DFT results

formula & system & theory & F$_{restoring}$ on Al at t = 7.16 fs [eV/Å] & F$_{restoring}$ on Al at t = 15.94 fs [eV/Å] & F$_{restoring}$ on Al at t = 24.91 fs [eV/Å] & F$_{restoring}$ on Al at t = 36.33 fs [eV/Å] & F$_{restoring}$ on Al at t = 48.25 fs [eV/Å] & F$_{restoring}$ on Al at t = 58.51 fs [eV/Å] \\
\hline
initially bare Al(110), then modified (added O: 2.2 per nm²) & recoil ejection of Al from the surface, kick along the outward normal to the Al atom, which has 6 Al-Al and 2 Al-O bonds to the surface and lies 1.29 Å below the highest atom, 0.90 nm² cell at 0 K, one trajectory after a recoil of 8.335 eV & r²SCAN molecular dynamics & 6.13 & 2.90 & 0.58 & 0.50 & 0.31 & 0.51 \\